First-principles data

trigonal ordered In0.5Ga0.5HfSe3 (P3m1) by r2SCAN+rVV10 → bulk modulus 33 GPa
tetragonal ordered KHf0.75Ti2.25N4 (P4mm) by r²SCAN → bulk modulus 174 GPa
PbIn4Te3 (I4/mcm) by r2SCAN+rVV10 → bulk modulus 33 GPa
inverse Heusler GaCoFe2 by r²SCAN → bulk modulus 172 GPa
monoclinic lead metaborate (P2/c) by r²SCAN → bulk modulus 57 GPa
orthorhombic La3CSb (Pnma) by r²SCAN → bulk modulus 58 GPa
monoclinic vanadium monoxide (C2/m) by r²SCAN → bulk modulus 157 GPa
hexagonal TlNaF4 (P63mc) by r2SCAN+rVV10 → bulk modulus 58 GPa
tetragonal AlZn11Pt4 (P4/mmm) by r²SCAN → bulk modulus 153 GPa
orthorhombic Al3CuNa2Si3 (Imm2) by r²SCAN → bulk modulus 53 GPa
Mn2AlTe4 (Fd-3m) by r²SCAN → bulk modulus 52 GPa
rhombohedral NiLiF6 (R-3) by r2SCAN+U+rVV10 → bulk modulus 44 GPa
NaCuP2O6 (C2/c) by r²SCAN → bulk modulus 52 GPa
tetragonal Sn2Ni4Ca (I4/mcm) by r²SCAN → bulk modulus 121 GPa
orthorhombic K2AgHF2I2 (C2221) by r2SCAN+rVV10 → bulk modulus 25 GPa
tetragonal ZrAsP (P4/nmm) by r²SCAN → bulk modulus 124 GPa
tetragonal Cu2NbZrGeSi (I4mm) by r²SCAN → bulk modulus 165 GPa
tetragonal Nb7Ba2O8Cl2 (I4/mmm) by r²SCAN → bulk modulus 111 GPa
Sn3BN3 (P63/m) by r²SCAN → bulk modulus 61 GPa
hexagonal TiBe4PbO7 (P63mc) by r²SCAN → bulk modulus 209 GPa
tetragonal Ru2ScCa2 (I4/mmm) by r²SCAN → bulk modulus 46 GPa
tetragonal Zr2GeO2S (P4/nmm) by r²SCAN → bulk modulus 161 GPa
rhombohedral YLu2C (R-3m) by r2SCAN+D4 → bulk modulus 66 GPa
tetragonal Th4Te5 (I4/m) by r²SCAN → bulk modulus 61 GPa